Computed values

[ωB97X-D3(BJ)] gaseous SrS⁻, doublet, anion of: strontium monosulfide: Sr-S distance = 2.499 Å